- CH2C(CH2)CH2O adsorbate on Ru(0001): rev-vdW-DF2 (remark: this method missed its lab check) formation energy referenced to gas-phase CH4, H2O and H2 2.65 eV
- the MnP-type NiSi(010) / 7 atomic planes of N-terminated rock-salt TiN(111) / MnP-type NiSi(010) junction, listed from the bottom up, matched at 4:15:4 surface cells, strained by up to 3.7%, each crystal's close-packed rows turned from the last one's by 5° then 5°: r²SCAN + Landauer transport (remark: this method missed its lab check on sharp joins of pure metals; an idealized interface; may not be converged) resistance-area product 4.78 fΩ m², R̄ 73.0 %, specific Landauer conductance (per unit area) 0.1528 ×10¹⁵ S/m²